Simulation summary

* monoclinic Os2YO6 in P2_1/m: r2SCAN magnetic moment 0.00 μB/atom
* La2Lu2Ni3O9 in C2/m: r2SCAN magnetic moment 0.00 μB/atom
* rhombohedral NdNaS2 in R-3m: r2SCAN (remark: 4f moments left out) magnetic moment 0.00 μB/atom
* monoclinic Ru2GaRbO6 in P2_1/m: r²SCAN+rVV10 magnetic moment 0.20 μB/atom
* Mg(ClO4)2·2H2O in P-1: HSE06+D3 magnetic moment 0.00 μB/atom
* PbMgGe2O6 in R-3: r²SCAN+rVV10 magnetic moment 0.00 μB/atom
* orthorhombic La3N2Br3 in Cmcm: PBE magnetic moment 0.00 μB/atom
* Cs5CoCl6F2 in P4/mmm: r2SCAN magnetic moment 0.00 μB/atom
* cubic HfBa2GeO6 in Fm-3m: HSE06 magnetic moment 0.00 μB/atom
* orthorhombic SnZrF6 in Cmme: r²SCAN+rVV10 magnetic moment 0.00 μB/atom
* SmAgS2 in P-3m1: vdW-DF-cx (remark: 4f moments left out) magnetic moment 0.00 μB/atom
* tetragonal InAgZr2 in P4/mmm: r2SCAN magnetic moment 0.00 μB/atom
* monoclinic TiThGeO6 in Cm: r2SCAN magnetic moment 0.00 μB/atom
* hexagonal Ta3ScN4 in P6_3/mmc: r2SCAN magnetic moment 0.00 μB/atom
* La3Co2Ta2O12 in P1: PBE magnetic moment 0.00 μB/atom
* Mn3Co6Sn2Te in Immm: r2SCAN magnetic moment 1.42 μB/atom
* orthorhombic Ce3B2N4 in Immm: r2SCAN magnetic moment 0.24 μB/atom
* Ta2CP in P63/mmc: r2SCAN magnetic moment 0.00 μB/atom
* hexagonal Fe6HfGe6 in P6/mmm: PBE magnetic moment 0.00 μB/atom
* LiLaB2O5 in C2221: r2SCAN magnetic moment 0.00 μB/atom
* tetragonal PdNiTe in P4/nmm: r²SCAN+rVV10 magnetic moment 0.00 μB/atom
* RuZnP in P4/nmm: r2SCAN magnetic moment 0.00 μB/atom
* delta′-strontium metasilicate: r2SCAN magnetic moment 0.00 μB/atom
* LuCoTeO6 in P312: HSE06 magnetic moment 0.00 μB/atom